Computed values

[r²SCAN] LiNbWO6 (lithium niobium tungsten oxide) (space group R3): max. k_t² = 48.0 %, maximum longitudinal piezoelectric strain coefficient = 99.0 pC/N, highest longitudinal piezoelectric stress constant = 6.28 C m⁻², maximum e31,f = 7.67 C m⁻², maximum longitudinal piezoelectric voltage coefficient = 94.8 mV m/N, maximum energy harvesting figure of merit e31,f²/ε = 88.1 GPa
[r²SCAN] CaNH (space group R3m): max. k_t² = 5.0 %, maximum longitudinal piezoelectric strain coefficient = 18.2 pC/N, highest longitudinal piezoelectric stress constant = 1.26 C m⁻², maximum e31,f = 1.92 C m⁻², maximum longitudinal piezoelectric voltage coefficient = 73.6 mV m/N, maximum energy harvesting figure of merit e31,f²/ε = 17.4 GPa
[r²SCAN] CaAl2S4 (calcium aluminum sulfide) (space group I-4): max. k_t² = 10.3 %, maximum longitudinal piezoelectric strain coefficient = 30.3 pC/N, highest longitudinal piezoelectric stress constant = 0.73 C m⁻², maximum longitudinal piezoelectric voltage coefficient = 254.0 mV m/N, piezoelectric d coefficient for hydrostatic loading = 0.0 pC/N, largest shear piezoelectric strain constant = 126.1 pC/N
[r2SCAN+rVV10] BaMgHF3 (space group Cmc21): max. k_t² = 6.7 %, maximum longitudinal piezoelectric strain coefficient = 10.2 pC/N, highest longitudinal piezoelectric stress constant = 0.77 C m⁻², maximum e31,f = 0.46 C m⁻², maximum longitudinal piezoelectric voltage coefficient = 105.6 mV m/N, maximum energy harvesting figure of merit e31,f²/ε = 2.3 GPa